First-principles data

| Crystal | Symmetry | System | Method | Result |
|---|---|---|---|---|
| Ga4AlSb5 | I-4 | (100) surface, 19.4 Å film | GGA-PBEsol | surface energy γ 0.70 J/m^2 |
| GaAl3N2As2 | Pm | Si at the Al position (SiAl) (site 1 of 3), 1 in 12 | r²SCAN | substitutional energy 2.25 eV |
| Al2S3 | I4_1md | neutral Al on the S site (AlS) (2-fold site), 40-atom cell | GGA-PBEsol | total spin magnetic moment of the cell 1 Bohr magnetons; largest on-site spin moment 0.269 Bohr magnetons |
| TiPt2Cu | I4/mmm | - | r²SCAN | density of states N(E) averaged over approximately E_F ± 0.2 eV 0.421 states/eV per atom; Fermi-surface average of v_F 5.078 10⁵ m/s |